## Cu3S8 in No. 148
r2SCAN+rVV10 results
density ρ: 3.96 g/cc
cohesive energy of the solid: 3.46 eV per atom
electronic density of states at the Fermi level N(E_F): 0.66 per eV per atom

## LaDyRh2 in Fm-3m
DFT-PBE results
density ρ: 9.69 g/cc
energy relative to competing phases: 85 meV atom⁻¹
electronic density of states at the Fermi level N(E_F): 0.63 per eV per atom

## BeBO2F in No. 4
DFT-PBE results
density ρ: 2.65 g/cc
cohesive energy of the solid: 6.18 eV per atom

## ThNI in No. 129
DFT-r2SCAN results
density ρ: 7.53 g/cc
energy relative to competing phases: -370 meV atom⁻¹
cohesive energy of the solid: 6.03 eV per atom

## Rb2FeCrF6 in No. 139
r2SCAN+U results
density ρ: 4.32 g/cc

## ScCr3S6 in No. 146
DFT-r2SCAN results
density ρ: 3.61 g/cc
energy relative to competing phases: 49 meV atom⁻¹
cohesive energy of the solid: 4.51 eV per atom

## Mg3B5C in P-62m
DFT-PBE results
density ρ: 2.78 g/cc
cohesive energy of the solid: 4.97 eV per atom
electronic density of states at the Fermi level N(E_F): 0.11 per eV per atom

## YbReB4 in No. 65
DFT-r2SCAN results
density ρ: 11.01 g/cc
energy relative to competing phases: 7 meV atom⁻¹
cohesive energy of the solid: 6.32 eV per atom
electronic density of states at the Fermi level N(E_F): 0.42 per eV per atom